DFT results

With SevenNet-l3i5 (machine-learned potential), we obtain for Al3ReZr3Si2 [P-62m] a lowest optical phonon at the zone centre (negative if imaginary) of 111.8 cm⁻¹.

With DFT-LDA, we obtain for Co2AlPb2 [P-3m1] a lowest optical phonon at the zone centre (negative if imaginary) of 64.52 cm⁻¹.

With r2SCAN meta-GGA, we obtain for Hg3Cd2Te5 [I-4m2] a lowest optical phonon at the zone centre (negative if imaginary) of 18.76 cm⁻¹.

With SevenNet-0 (machine-learned potential), we obtain for Cd2Co3 [P4/mmm] (remark: doubtful: it relaxed to a cell whose proportions differ from the given one's by over 8%) a lowest optical phonon at the zone centre (negative if imaginary) of 40.52 cm⁻¹.

With GGA-PBEsol, we obtain for Hf3SiO [Cmcm] a lowest optical phonon at the zone centre (negative if imaginary) of 96.80 cm⁻¹.

Calculations on Pd2PtCo [Pmmm] with HSE06 hybrid DFT yield a lowest optical phonon at the zone centre (negative if imaginary) of 93.42 cm⁻¹.

With EAM (force field), we obtain for AuPtMo [Cmmm] a lowest optical phonon at the zone centre (negative if imaginary) of 66.12 cm⁻¹.

With HSE06 hybrid DFT, we obtain for rorisite (CaFCl) [P4/nmm] (+2.4% biaxial strain in the (001) plane) a lowest optical phonon at the zone centre (negative if imaginary) of 114.5 cm⁻¹.